DFT results

[transition-state theory on r2SCAN+rVV10] (101) surface of α-cristobalite SiO2 with 4.9 Q³ silanols per nm², reaction O-SiMeCl2* + NH3 → O-SiMeCl(NH2)* + HCl (co-reactant's ligand exchange; following O-H* + SiMeCl3 → O-SiMeCl2* + HCl; the grafted Si is bonded to one O of the surface), simulation box cross-sectional area: 1.63 nm2 (remark: this method missed its lab check on barriers; the products lie above the transition state): log10(k/s⁻¹) from the adsorbed state at 300 °C = 4.2, log10(k/s⁻¹) from the adsorbed state at 400 °C = 5.1
[transition-state theory on r2SCAN+rVV10] Ge(100)-(2×1) with mixed SH/H termination, one SH and one H on every dimer, all SH on a common side of the row, etch step (*Ge)2(*GeH)Ge(SH) + HF(g) + HF(g) → (*Ge)(*GeH)GeF(SH) + *GeH + HF(g) (HF breaking the Ge-Ge back bond, with a second HF as the proton's relay), site Ge coordinated initially by S (2.26 Å) plus Ge (2.45, 2.46, 2.50 Å), 1.28 nm² surface cell (remark: this method missed its lab check on barriers): log10(k/s⁻¹) from the adsorbed state at 25 °C = -10.0, log10(k/s⁻¹) from the adsorbed state at 250 °C = -0.2, log10(k/s⁻¹) from the adsorbed state at 600 °C = 5.0
[transition-state theory on rev-vdW-DF2//r2SCAN+rVV10] NH2/NH-terminated β-Si3N4(0001) (6.0 and 6.0 nm⁻², respectively), reaction N-H* + As(NMe2)3 → N-As(NMe2)2* + HNMe2 (first ligand exchange), simulation box cross-sectional area: 1.50 nm2 (remark: r2SCAN+rVV10 missed its lab check on barriers): log10(k/s⁻¹) from the adsorbed state at 100 °C = -2.7, log10(k/s⁻¹) from the adsorbed state at 200 °C = 0.5, log10(k/s⁻¹) from the adsorbed state at 300 °C = 2.6, log10(k/s⁻¹) from the adsorbed state at 400 °C = 4.0
[transition-state theory on HSE06-D3(BJ)//r2SCAN+rVV10 with a ωB97M-V cluster correction] Si(100)-(2×1):H (one H per dimer atom), reaction Si-H* + Mg(EtCp)2 → Si-Mg(EtCp)* + EtCpH (ligand exchange on a hydrogen-ended surface), simulation box cross-sectional area: 1.18 nm2 (remark: not checked against measurements): log10(k/s⁻¹) from the adsorbed state at 100 °C = -7.9, log10(k/s⁻¹) from the adsorbed state at 200 °C = -3.5, log10(k/s⁻¹) from the adsorbed state at 300 °C = -0.7, log10(k/s⁻¹) from the adsorbed state at 400 °C = 1.3